formula, space group, system, method, result
ordered Rb0.5K0.5Cl, Fm-3m, "(1 1 0) surface, 5.4 Å slab", r2SCAN meta-GGA, ionization potential 5.82 eV
ordered HfS1.5Se0.5, Pm, "ultrathin sheet, 1 layer thick", PET-OMAD-S+D3(BJ) (machine-learned potential), cleavage energy Ecl 0.66 J/m²